Computed values

HSE (33% exact exchange) defect and phase energies in mass action run on GaAs–GaP alloy (50% GaP) doped with Be to 10^18.55 cm⁻³, grown at 800 °C, anion share 0.57 and a hydrogen partial pressure of 10^−1 bar, with a post-growth anneal at 550 °C finished: thermodynamic supersaturation = -0.355 eV
VASP (PBEsol) run on GaAs–AlAs alloy (25% AlAs) doped with Be to 10^18.8 cm⁻³, grown at 900 °C, anion share 0.55 and a hydrogen partial pressure of 10^−1 bar, with a post-growth anneal at 400 °C finished: thermodynamic supersaturation = -0.804 eV
VASP (PBEsol with hybrid band edges) run on ZnTe–MgTe alloy (3% MgTe) doped with Li to 10^17.7 cm⁻³, grown at 1000 °C, anion share 0.55 and a hydrogen partial pressure of 10^0 bar, with a post-growth anneal at 450 °C finished: thermodynamic supersaturation = -0.761 eV
HSE06 defect and phase energies in mass-action equilibrium run on GaSe doped to 10^17.7 cm⁻³ with cadmium and grown at 900 °C with the anion chemical potential a fraction 1 of the way from the anion-poor to the anion-rich limit finished: thermodynamic supersaturation = 0.125 eV